{"formula": "ZnCu2GeTe2S2", "sg": "Fmm2", "xc": "HISS", "remark": "doubtful: it includes the strain energy of another functional's geometry", "alloy formation enthalpy from the I-42m parent compounds Cu2ZnGeTe4 and Cu2ZnGeS4 [meV atom⁻¹]": 67.01}